Y8P3Te4S [R-3m]
functional: r2SCAN+rVV10
bare plasma frequency ω<sub>pl</sub>: 3.22 eV
rms band velocity at the Fermi level: 5.30 ×10⁵ m/s
resistivity–mean free path product (ρλ): 27.2 ×10⁻¹⁶ Ω m²
lowest plasma frequency ω<sub>p</sub>: 2.16 eV
maximum Drude plasma frequency: 3.64 eV
ρλ product along the best axis: 21.8 ×10⁻¹⁶ Ω m²

Al(SO4)(OH) [C2/c]
functional: r2SCAN shifted to the HSE06 gap
photon energy hν at the 1 per micron onset of direct absorption: 8.89 eV
computed energy difference ΔE (absorption onset minus band gap): 0.78 eV
photon energy hν at the 10 per micron onset of direct absorption: 9.98 eV
absorption coefficient at 589 nm from direct transitions: 0.00 per μm
limiting efficiency of a 0.5-micrometre-thick solar cell based on the direct absorption spectrum: 0.0 %